ordered In0.625Al0.375P0.5Sb0.5 (#160) / PBEsol+D3(BJ) (remark: doubtful: it includes the strain energy of another functional's geometry) / formation energy: -0.06 eV/atom
Na2US3 (#12) / MACE-MPA-0+D3(BJ) (machine-learned potential) / formation energy: -1.46 eV/atom
Mg3Zn4Si2 (#189) / DFT-PBEsol / formation energy: -0.07 eV/atom
KAgPbSe2 (#13) / DFT (r2SCAN) / formation energy: -0.66 eV/atom